Simulation summary

Calculations on hexagonal CsPd2Cu2As2 (P6_3/mmc, #194) with DFT (r2SCAN) yield a volume per atom of 20.7 Å^3/atom.